DFT results

Formula & Symmetry & System & Functional & Remark & Result \\
\hline
Si3H8 adsorbate on a tetragonal MoSi2(112) slab with Si termination and a pre-existing Cl adlayer of 8.1 atoms nm⁻² & - & periodic surface cell of 1.24 square nanometres & optB88-vdW//rev-vdW-DF2 & the same calculation in rev-vdW-DF2 missed its lab check on clean surfaces; the surface itself rearranges; the layer has a lower arrangement that the search missed; may include a further rebuilding of the surface & adsorption energy (negative if bound) -0.67 eV; change in adsorption energy from the clean surface (positive if weaker) -0.03 eV \\
the reaction cyclo[CH2CHCHCHCHCHCHCH]* → cyclo[CHCHCHCHCHCHCHCH]* + H* on Al/Cu-terminated η2-CuAl(001) (axes b < c < a) & - & - & r2SCAN+rVV10//rev-vdW-DF2 & not checked against measurements & reaction energy (each species adsorbed separately) -0.14 eV \\
NbC & Fm-3m & vacancy-assisted silver migration, occupying the Nb lattice site, associated with a missing Nb atom & RPBE on r2SCAN geometries & not checked against measurements; the ideal crystal is unstable in this method; an upper bound; activation energies built on it missed their lab check & migration barrier (in all three dimensions) 3.42 eV; top of the highest hop in which the guest moves (above the lowest guest-vacancy pair) 2.35 eV \\
amorphous InGaZnO4 & - & Zn atom (neighbours O at 1.94, 1.98, 2.14 and 2.19 Å; nearest metal Ga at 2.70 Å; 6.2 Å from the defect) at an O vacancy holding one H (charge 0; as H on metal; the missing O was bonded to 1 In, 2 Ga and 1 Zn; nearest metals Ga at 1.8 Å, Zn at 2.1 Å, In at 2.3 Å, Ga at 2.4 Å and In at 3.3 Å) & HSE06 on r2SCAN geometries & a learned potential made the glass; it may ionize in a larger cell; this form is never the stable one in HSE06 & net s spin on the atom (in its PAW sphere) 0.034 electrons; net p spin on the atom (in its PAW sphere) 0.031 electrons; net d spin on the atom (in its PAW sphere) 0.010 electrons \\